## a-MoO<sub>3</sub> (4.1 OH/nm², model of Mo native oxide) vs. a-SiO<sub>2</sub> (4.1 OH/nm²), initial uptake of (1,3-cyclohexadiene)(p-cymene)ruthenium with no inhibitor, p<sub>precursor</sub> = 10 Pa
transition-state theory on optB88-vdW//r²SCAN+rVV10 (no better than guessing on published processes) results
remark: r2SCAN+rVV10 missed its lab check on sticking probabilities; first steps on ideal surfaces, not a film's selectivity; one patch of a glass that a learned potential made; the limits are for a further step that takes 1 s or no time; the slab has a lower form; this approach missed its lab check on selectivity; uptake on SiO2 may be too low; uptake on oxidised Mo is rough
log₁₀ of uptake rate on oxidized Mo over SiO<sub>2</sub> (lower limit, 150 °C): 0.0
log₁₀ of uptake rate on oxidized Mo over SiO<sub>2</sub> (lower limit, 250 °C): -1.8
log₁₀ of uptake rate on oxidized Mo over SiO<sub>2</sub> (lower limit, 350 °C): -2.1
upper limit of log10 of the uptake rate on oxidized Mo over that on SiO<sub>2</sub> at 150 °C: 4.1
upper limit of log10 of the uptake rate on oxidized Mo over that on SiO<sub>2</sub> at 250 °C: 7.2
upper limit of log10 of the uptake rate on oxidized Mo over that on SiO<sub>2</sub> at 350 °C: 8.7